{"compound": "Hg11S8TcTe4", "space_group": "P1", "method": "r2SCAN+rVV10", "V/N [A^3/atom]": 28.1}
{"compound": "BRu3", "space_group": "P63/mcm", "system": "NSP calculation", "method": "r²SCAN", "volumetric mass density [g/cm^3]": 10.65, "atomization energy per atom [eV/atom]": 6.20, "Fermi-level density of states [per eV per atom]": 0.667}
{"compound": "GaIn3O6", "space_group": "R-3", "method": "HSEsol", "calculated VBM–CBM gap [eV]": 3.11}
{"compound": "AsH4Si2", "space_group": "R-3", "system": "neutral v_Si", "method": "r2SCANh", "change in net spin moment caused by a single vacancy [μB]": 0.00}
{"compound": "Hg2In5K8Te16V", "space_group": "Cmm2", "method": "r2SCAN+rVV10", "G [GPa]": 12, "Young's modulus E [GPa]": 30}
{"compound": "GaRu3", "space_group": "Pmma", "method": "LDA", "V/N [A^3/atom]": 13.1}
{"compound": "AsLiS4Zn", "space_group": "I-4", "method": "HSE", "calculated VBM–CBM gap [eV]": 3.07}
{"compound": "In2KN3Y4", "space_group": "R-3m", "method": "GGA-PBEsol", "volumetric mass density [g/cm^3]": 5.49, "energy relative to competing phases [meV per atom]": 102, "Fermi-level density of states [per eV per atom]": 0.47}
{"compound": "GeMo6Se31Ta10", "space_group": "R3m", "method": "r2SCAN+rVV10", "V/N [A^3/atom]": 21.7}
{"compound": "AlCoMgO4", "space_group": "P4122", "method": "HSE", "calculated minimum direct band gap [eV]": 4.70}
{"compound": "Ag2PdPt", "space_group": "R-3m", "method": "r²SCAN", "volumetric mass density [g/cm^3]": 13.39, "energy relative to competing phases [meV per atom]": 1, "Fermi-level density of states [per eV per atom]": 0.42}
{"compound": "Bi8Mo7S12Se14", "space_group": "P3", "method": "G₀W₀@r2SCAN (with r2SCAN's spin-orbit coupling added)", "smallest direct bandgap in single-shot GW (G₀W₀) with spin–orbit effects [eV]": 0.25, "calculated energy difference between the lowest direct and fundamental quasiparticle gaps (G₀W₀ including spin–orbit coupling) [eV]": 0.00}
{"compound": "As3Pt10Te17", "space_group": "Cm", "system": "NSP calculation", "method": "r²SCAN", "volumetric mass density [g/cm^3]": 9.68, "atomization energy per atom [eV/atom]": 3.87, "Fermi-level density of states [per eV per atom]": 0.211}
{"compound": "AlCa2LiMg12Ni4O20", "space_group": "C2/m", "method": "r2SCAN+U+rVV10", "V/N [A^3/atom]": 9.5}
{"compound": "C16CsHf8S12Ti16", "space_group": "P-6m2", "method": "r²SCAN", "V/N [A^3/atom]": 15.3}
{"compound": "BaY2F8 (BYF)", "space_group": "C2/m", "system": "(100) slab", "method": "r²SCAN", "ionization potential (IP) [eV]": 8.80}
{"compound": "Ga2O3 (gallium sesquioxide)", "space_group": "Cmc21", "method": "HSE", "calculated minimum direct band gap [eV]": 4.32, "volumetric mass density [g/cm^3]": 4.28, "energy relative to competing phases [meV per atom]": 57, "lab value": "Ga2O3 (corundum, R-3c): density 6.44 g/cm³ (calculated from unit cell); Ga2O3 (β, C2/m): smallest direct gap 4.9 eV (ARPES)"}
{"compound": "Si2Ta3Ti(013) surface", "space_group": "F222", "method": "r²SCAN", "specific surface energy [J m-2]": 2.60}
{"compound": "Cs2RuRh3Sb4", "space_group": "C222", "method": "r2SCAN+rVV10", "V/N [A^3/atom]": 27.6}
{"compound": "HfLiRbS3", "space_group": "Cmcm", "method": "r²SCAN", "magnetic moment per atom [μB/atom]": 0.00}
{"compound": "H2O6STi", "space_group": "P21/c", "method": "r²SCAN", "volumetric mass density [g/cm^3]": 2.62, "energy relative to competing phases [meV per atom]": 76, "atomization energy per atom [eV/atom]": 4.74, "lab value": "H2O6STi (orthorhombic, P212121): density 2.71 g/cm³"}
{"compound": "Bi2C6Ti9", "space_group": "P-31m", "method": "r²SCAN", "magnetic moment per atom [μB/atom]": 0.00}
{"compound": "CsLa24O36", "space_group": "C2/m", "method": "r²SCAN", "heat of formation [eV/atom]": -3.56}
{"compound": "La2MgO4", "space_group": "I4/mmm", "method": "HSE", "calculated minimum direct band gap [eV]": 4.44, "volumetric mass density [g/cm^3]": 5.96, "energy relative to competing phases [meV per atom]": 147}
{"compound": "Cu2Ni9Ru(0001) surface", "space_group": "P-3m1", "method": "r²SCAN", "work function Φ [eV]": 4.86}
{"compound": "Ag2Au5CuPt4", "space_group": "Amm2", "method": "r²SCAN", "incompressibility [GPa]": 177}
{"compound": "CuF32Pa4Tl11", "space_group": "Cm", "method": "PBE0", "calculated VBM–CBM gap [eV]": 4.07}
{"compound": "Hf2In2N2Zr", "space_group": "R-3m", "method": "r²SCAN", "volumetric mass density [g/cm^3]": 10.11, "energy relative to competing phases [meV per atom]": 134, "atomization energy per atom [eV/atom]": 5.82, "Fermi-level density of states [per eV per atom]": 0.58}
{"compound": "Cs3AuI2", "space_group": "P-3m1", "method": "r2SCAN+rVV10", "magnetic moment per atom [μB/atom]": 0.00}
{"compound": "Ca2F6Pb", "space_group": "Pnma", "method": "r2SCAN+rVV10", "magnetic moment per atom [μB/atom]": 0.00}
{"compound": "Hf2InRh2", "space_group": "P4/mbm", "system": "O_i", "method": "r²SCAN", "binding energy of a single interstitial O atom [eV]": 3.18, "relaxation volume Ω_rel of an interstitial oxygen atom [Å3]": 7.9, "change in the cell's net magnetic moment due to a single oxygen interstitial [μB]": 0.00}
{"compound": "GaPt(001) surface", "space_group": "Pnma", "method": "RPBE", "DFT-RPBE CO adsorption energy [eV]": -0.36}